Sc3CrS6 (R-3) | r²SCAN shifted to the HSE06 gap | n⊥c (λ = 589 nm) 3.40 | n (E ∥ c, λ = 589 nm) 3.62
YbFe4Al8 (I4/mmm) | DFT (r2SCAN) | volume-normalized absorption cross section of a small nanosphere in water (400–700 nm) 15 μm²/μm³ | volume-normalized absorption cross section of a small nanosphere in water (700–1350 nm) 5.7 μm²/μm³
Rb4CdBr6 (R-3c) | r²SCAN+rVV10 | rigidity modulus 9.5 GPa | elastic modulus 24.1 GPa | negative ratio of transverse to axial strain 0.26 | calculated density 3.98 g cm⁻³ | inverse volume compressibility 16.9 GPa | universal elastic anisotropy (AU) 0.10
Sr6AsP2N (P21/c) | r²SCAN+rVV10 | N 2p electron count per atom (filled states) 4.9 | centre of gravity of the occupied N 2p states with respect to the top of the valence band -0.87 eV